r²SCAN+rVV10 gives RbPb2LaBr8 (P2/m) a La 4f electron count per atom (filled states) of 0.2, a band center ε_4f − E_VBM of occupied La states of -1.08 eV, a Br 4p electron count per atom (filled states) of 5.5 and a band center ε_4p − E_VBM of occupied Br states of -1.41 eV.
r²SCAN+rVV10 predicts that monoclinic (C3H6O)(Br2) (C2/c, monoclinic) has a C 2p electron count per atom (filled states) of 2.8, a band center ε_2p − E_VBM of occupied C states of -4.63 eV, a H 1s electron count per atom (filled states) of 0.6, a band center ε_1s − E_VBM of occupied H states of -4.40 eV, an O 2p electron count per atom (filled states) of 4.5 and a band center ε_2p − E_VBM of occupied O states of -3.63 eV.
r²SCAN+rVV10 gives monoclinic C12H17N3O2S (Pc, monoclinic) a N 2p electron count per atom (filled states) of 3.5, a band center ε_2p − E_VBM of occupied N states of -5.47 eV, a S 3p electron count per atom (filled states) of 4.4 and a band center ε_3p − E_VBM of occupied S states of -1.24 eV.
r²SCAN gives cubic CaSr6Ba (Pm-3, cubic) a Ba 5p electron count per atom (filled states) of 6.0 and a barycentre of the filled part of the Ba 5p band referenced to the Fermi energy of -14.66 eV.